Simulation summary

[HSE06] Nb2SSeTe2 (space group P3m1), +0.5% biaxial strain in the (0001) plane: density of states within about 0.4 eV of the Fermi level = 0.649 states/eV per atom